Computed values

trigonal B₃NPAs (space group P3m1, No. 156); PET-OMAD-S (machine-learned potential); lowest optical phonon at the zone centre (negative if imaginary): 154.8 cm⁻¹